compound; space group; measured; functional; formation energy per atom [eV atom⁻¹]
BiGaO3; Cm, monoclinic; -; r²SCAN+rVV10; -1.7
Tl3TmTe6; Cm; -; r²SCAN+rVV10; -0.5
PbCu2O4; I41/a, tetragonal; -; r²SCAN; -0.8
CuCdO2; C2; -; r²SCAN; -0.9
YMnGa; P-62m, hexagonal; -; r²SCAN; -0.5
UAu2Bi2; P-3m1; -; r²SCAN; -0.2
KNa5Nb2O8; P-4; -; r²SCAN; -2.3
Rb2YBiS4; P2/c; -; r²SCAN+rVV10; -1.6
silicon arsenide; P-3m1, trigonal; -; r²SCAN+rVV10; -0.1
KLi2Bi; Fm-3m, cubic; -; r²SCAN; -0.5
CeOs5B3; Pm; -; r²SCAN; -0.1
SrAu2(CN)4; P4/mmm; -; r²SCAN; -0.1
PN2H; C2; -; GGA-PBE; -0.3
NaCuS; P4/nmm, tetragonal; -; HSE; -0.8
Cs3CuZrS4; P21, monoclinic; -; r²SCAN; -1.4
MnCuP; Pnma, orthorhombic; -; r²SCAN; -0.4
CsCuHfTe2Se; Cmcm, orthorhombic; -; r²SCAN; -1.0
TlRaAlF6; P4/nmm, tetragonal; -; r²SCAN; -3.6
CsWMoCl7; P21, monoclinic; -; r²SCAN+U+rVV10; -1.4
NiFeO3(OH); Pc, monoclinic; -; r²SCAN+rVV10; -1.2
LaAuSi; I41md, tetragonal; -; GGA-PBE; -0.8
NaSbO3; Fd-3m; -; GGA-PBE; -1.5
MnTaO3F; Pc, monoclinic; -; r²SCAN+U; -3.0
Nb4MoB5; Cmcm, orthorhombic; -; GGA-PBE; -0.7
diarsenic trioxide; Cc, monoclinic; As2O3 (phase not stated): formation enthalpy = -657 kJ/mol (298 K); r²SCAN+D4; -1.3
MnTcO3; R-3, rhombohedral; -; r²SCAN+U+rVV10; -1.9
Tl2SeCl6; Fm-3m; -; r²SCAN+rVV10; -0.9
Cs2LiAsS4; Fddd, orthorhombic; -; r²SCAN+rVV10; -1.1
aluminum metaphosphate; R32, rhombohedral; -; r²SCAN+rVV10; -2.6
MnNi6CuH2; Fm-3m, cubic; -; r²SCAN; 0.0
monoclinic FeNbO4; P2/c; -; r²SCAN+rVV10; -2.4
Na2LiAl(BO3)2; P-3m1, trigonal; -; r²SCAN; -2.6